Simulation summary

MgO(100) (clean surface), C atom (bonded to 2 F and C) of intact adsorbed hexafluorobutadiene, adsorption density 0.71 nm⁻² by PBEsol ΔSCF on r²SCAN+rVV10 geometries (remark: not checked against measurements; at best metastable, as a reacted form is lower; less sure, as electrons probably drifted into a level that the hole pulls down) -> ΔEB(C 1s) relative to C coordinated by 2 F and one C in C₄F₆ gas -2.07 eV
TiC (Fm-3m), Sc migration by the vacancy mechanism, on Ti's site, paired with a vacancy of Ti, rich limits set by the pure elements or spontaneous vacancies, ignoring other compounds by optB86b-vdW on r²SCAN geometries (remark: the same calculation in r2SCAN missed its lab check; an upper bound; a lower path may be missing; diffusion in real samples may be far faster) -> diffusion activation energy at the equilibrium vacancy concentration under Ti-rich conditions 10.80 eV, diffusion activation energy at the equilibrium vacancy concentration under C-rich conditions 9.94 eV
rutile titanium dioxide (P4₂/mnm, #136), ruthenium on the titanium site, charge -1, spin 1/2, about D2h symmetry, nucleus: O with 3 Ti at 1.93 to 2.01 Å, 4.08 Å from the atom with the most spin, mean of 8 alike by r²SCAN on HSE06 geometries -> electric quadrupole interaction constant eQV_zz/h of O-17 1.39 MHz, N↑ − N↓ in the atom's Voronoi cell 0.002 electrons
aluminum nitride (AlN), rhenium on the aluminum site, total magnetic moment 1 μB for q = +1 and 0 μB for q = 0 by DD-r²SCAN -> donor level (0/1+) above Ev 3.75 eV, donor level (0/1+) below Ec 2.90 eV
O adsorbed on the Ir(211) surface with 1.6 preadsorbed EtCp ligands per nm², surface cell area 1.82 nm² by rev-vdW-DF2 -> adsorbate net charge from Bader charge analysis -0.78 e, Δφ on adsorption 0.02 eV, upper end of the adsorbate's harmonic vibrational spectrum 552 cm^-1
amorphous oxide with a metal composition of In:Ga:Zn = 2:3:1, O atom (bonded to 3 In and 1 Ga; 2.54 Å from the defect) at an O vacancy with one H 2.0 Å away (charge -1; as H on metal; the missing O was bonded to 1 In and 2 Ga; the metals nearest to the vacant site are In at 1.5 Å, Ga at 2.0 Å, Ga at 2.6 Å, Zn at 3.3 Å and Ga at 3.4 Å) by r2SCAN meta-GGA (remark: such values missed their lab check; a learned potential made the glass; it may ionize in a larger cell; metals trap two of the electrons, and in HSE06 such forms are almost never as stable as charge +1) -> nuclear quadrupole coupling constant C_Q of ¹⁷O -3.68 MHz, electric field gradient asymmetry parameter 0.84
germanium (Ge), phosphorus–vacancy pair (E center), total magnetic moment 1 μB for q = 0 and 0 μB for q = -1 by HISS (remark: the spin is unsure) -> total mass-weighted distortion ΔQ (0/-1) 3.52 amu^½ Å, max. atomic displacement, 0/-1 0.32 angstrom
(001)-oriented Si₀.₇₅Ge₀.₂₅ (2×1 surface, H-capped apart from the active site), band of the rock of SiH3 bonded to Si (mixed with the motion of the slab's own bonds; 4 modes per cell) at the reacting site after the step Si2H6(g) → SiH3* + SiH3* (at the two atoms of one dimer (bare Si and bare Si)), cell area 2.4 nm² by r²SCAN+rVV10 (remark: not checked against measurements; the product may have lower forms) -> IR intensity per cell with the field normal to the surface 1.0 km/mol
hydroxylated monoclinic ZrO2(-111), with 4.5 bridging OH per nm², surface Zr atom (bonded to 6 O, and to O of the adsorbate; 1.5 Å below the adsorbate-free surface's top heavy atom) beside intact adsorbed EtCOOH, coverage 0.75 per nm² by PBEsol ΔSCF on r²SCAN+rVV10 geometries (remark: its lab check passed, but had no case like this; at best metastable, as a reacted form is lower; a bond of the surface opens; less sure for a transition metal in a compound) -> Zr 3d5/2 chemical shift referenced to the substrate's own Zr 3d5/2 line 0.10 eV
polar orthorhombic (Pca21) Hf0.5Zr0.5O2 with La on 6.25% of the cation sites, compensating vacancies on 1.56% of the O sites and uncompensated vacancies on 3.12% of the O sites, stress-free, one quasi-random Hf15Zr15La2O61 cell, uniform polarization reversal through the tetragonal structure by DFT-LDA (remark: not checked against measurements; the tetragonal structure is distorted) -> energy barrier for polarization reversal 57.4 meV per formula unit, reaction energy of polarization switching, E_final − E_initial, without dopant rearrangement 47.3 meV per formula unit, Psp (half the switching charge along c) 46.6 μC/cm2
gallium phosphide (GaP), pair made of nitrogen on the phosphorus site and sulfur on the phosphorus site, charge 0, spin 1/2, about Cs symmetry, nucleus: P with 4 Ga at 2.35 to 2.43 Å, 2.43 Å from the atom with the most spin, mean of 2 alike by DD-PBE0 on HSE06 geometries (remark: this charge is never the stable one) -> N↑ − N↓ in the atom's Voronoi cell 0.044 electrons
cubic yttrium oxide (Ia-3, #206), pair made of nitrogen on the oxygen site and nitrogen on the oxygen site, charge +3, spin 1/2, about C1 symmetry, nucleus: O with 4 Y at 2.28 to 2.31 Å, 3.66 Å from the atom with the most spin by r²SCAN on HSE06 geometries (remark: in a test radical the isotropic part was over 25% off the all-electron value) -> isotropic part of the ¹⁷O hyperfine tensor -4.83 MHz, ¹⁷O anisotropic hfi parameter (A∥ − a)/2 -2.80 MHz
the aqueous cleavage of the In-O bond of In(OH)2(H2O)-OGa(OH)2(H2O) (a cluster model of an oxide of In, Ga, Zn or Sn, such as IGZO or ITO) by H2O2 (keeping its O-O bond), 3 further explicit waters, etchant at 1 mol/L, a path on which the metal first binds the new group by ωB97M-V/SMD//B3LYP-D4 (remark: this method missed its lab check; includes the metal's uptake of water; the metal may hold too few waters; forms with a further bridge, which can be much lower, were left out) -> reactant-complex free energy at 25 °C, referenced to the free reactants -46.0 kJ/mol, relative Gibbs energy of TS3 (In-O scission, 25 °C, separated reactants = 0) -6.7 kJ/mol
hydrolysis of the Si-Si bond in SiF₃-Si(OH)₃ (a cluster model of silicon) in aqueous solution, extra explicit H2O: 3, medium: pure water, mechanism: associative by B3LYP-D4/C-PCM (remark: this method missed its lab check) -> free-energy increase ΔG at 25 °C between the two states identified by ωB97M-V as setting the barrier 94.6 kJ/mol
Mo(111)/wz-Al₀.₈₆B₀.₁₄N(0001)/Mo(111) heterostructure under short-circuit conditions, 8 cation monolayers, alloy ordered with zigzag chains of the minor cation, misfit taken up by straining the bcc Mo, atomically abrupt interfaces, no domain walls by HSE06 band edges on the r²SCAN+rVV10 line-up (remark: this method missed its lab check) -> electron barrier Φe at the interface with negative bound polarization charge 3.32 eV, electron barrier height for polarization directed toward the interface 2.50 eV, hole barrier height for polarization directed away from the interface 2.50 eV, Φp (P pointing toward the interface) 3.32 eV
hydroxylated β-Ga2O3(010), with 5.8 terminal OH and 5.8 bridging OH per nm², O atom (in CHO2; bonded to C, and to Ga of the surface; accepting an H bond from O) of reacted HCOOH (split into CHO2 (on Ga) and H (on O)), coverage 0.73 per nm² by PBEsol ΔSCF on r²SCAN+rVV10 geometries (remark: its lab check passed, but had no case like this; other products may be lower) -> O 1s core ionization energy (relative to the vacuum level of the surface with no adsorbate, calibrated using one experimental peak) 537.21 eV, O 1s chemical shift referenced to the substrate's own O 1s line 1.44 eV
isolated Hf atom on substrate-free 1T-TiS₂ single layer with a cross-layer S vacancy pair on nearest-neighbour top and bottom sites by RPBE on r²SCAN+rVV10 geometries (remark: not checked against measurements; the empty opening is metastable; a trap on the path costs more to leave) -> through-sheet diffusion barrier from where the atom lands 0.45 eV
α-cristobalite SiO2(101) with 4.9 single silanols per nm², reaction O-Zr(C5H5)(NMe2)2* + NH3 → O-Zr(NH2)(NMe2)2* + CpH (co-reactant's ligand exchange; following O-H* + ZrCp(NMe2)3 → O-Zr(C5H5)(NMe2)2* + HNMe2; the grafted Zr is bonded to one O of the surface), 1.63 nm² cell by transition-state theory on HSE06-D3(BJ)//r²SCAN+rVV10 (remark: r2SCAN+rVV10 missed its lab check on barriers; a barrierless path may exist; a higher saddle may lie on the way; the products lie above the transition state) -> log10 of the first-order rate constant in s⁻¹ for barrier crossing from the adsorbed state at 300 °C 0.0, log10 of the first-order rate constant in s⁻¹ for barrier crossing from the adsorbed state at 400 °C 1.9
NH₂/H-terminated Si(100)-(2×1) (one of each per dimer, all NH₂ on the same side of the dimer row), F atom (bonded to Si of the surface; one of 3 alike) of reacted NF3 (split into N (on Si) and 3 × F (on Si)), adsorption density 0.85 nm⁻² by r²SCAN ΔSCF on r²SCAN+rVV10 geometries (remark: other products may be lower) -> F 1s core ionization energy (relative to the vacuum level of the surface with no adsorbate, calibrated using one experimental peak) 690.30 eV
amorphous In-Ga-Zn oxide (In:Ga:Zn = 5:1:3), O atom (bonded to 2 In and 2 Zn; 3.38 Å from the defect) at an O vacancy (charge +2; the missing O was bonded to 1 In, 1 Ga and 1 Zn; nearest metals Ga at 1.8 Å, Zn at 2.1 Å, In at 2.4 Å, Zn at 3.3 Å and In at 3.4 Å) by LAK on r²SCAN geometries (remark: such values missed their lab check; a learned potential made the glass) -> nuclear quadrupole coupling constant C_Q of ¹⁷O 2.41 MHz
reaction Hf(GeH₃)Cl₃(g) + e⁻ → Hf(GeH₃)Cl₂⁺(g) + Cl(g) + 2e⁻ by CCSD(T)//ωB97X-D3(BJ) (remark: not checked against measurements) -> Eth (thermochemical, 0 K) 12.79 eV
O vacancy near the interface between amorphous Al₂O₃ and bixbyite In₂O₃(001), Al₂O₃ on top, 0.1 Å into the bixbyite In2O3 from interface 2, at a site bonded to 1 Al + 2 In by HSE06 hybrid DFT (remark: one site in one model; this method missed its lab check) -> isotropic HFCC (115In) of the atom with the largest spin population, charge state +1 2061.8 MHz
MoSi2 (I4/mmm), cleavage through a sheet of P on Si sites in the (001) plane, C11b structure, 2.44 P per nm² or 1 per 4 primitive cells of the plane, neutral cell, cut between atomic planes 1.33 Å apart, with Si outermost on both sides by r²SCAN+rVV10 on r²SCAN geometries (remark: not checked against measurements) -> segregation energy per P atom from the bulk to the relaxed fracture surface (negative for an embrittler) -1.03 eV, relaxed (W_sep − W_sep,pure)/W_sep,pure -7.3 %, relaxed work of separation W_sep (both surfaces combined) 5.07 J m⁻²
inward diffusion of Cl at the Si-terminated IrSi(011) surface, axes b < a < c, 1.3 Cl atoms/nm², from its most stable site on the surface to that up to 2.15 Å deep by r²SCAN+rVV10 on rescaled rev-vdW-DF2 geometries (remark: not checked against measurements; a whole plane shifted sideways, so it may depend on the slab's size; the saddle leads to a state with a displaced host atom) -> Ea (overall, without ZPE) 7.45 eV